formula	space group	method	superconducting transition temperature from anisotropic Eliashberg theory with the r2SCAN functional [K]
NdNiSn	Pnma	anisotropic Eliashberg theory in r2SCAN	1.2